Computed values

tetragonal AgIn5Se8 (silver indium selenide) (No. 111), Se on the In site (SeIn), site 4m at 0 0.5 0.25 / HSE06 / transition level above valence band (+1/0): 0.23 eV / transition level below conduction band (+1/0): 0.95 eV / transition level above valence band (0/-1): 0.62 eV / transition level below conduction band (0/-1): 0.56 eV